Compound & Space group & Method & Remark & Result \\
\hline
CoRu$_{8}$ & I4/mmm, no. 139 & DFT-r2SCAN & - & cell volume per atom 13.9 A^3/atom \\
BaCo2Ge2 & I4/mmm & MS0 & doubtful: it includes the strain energy of another functional's geometry & formation enthalpy -0.38 eV per atom \\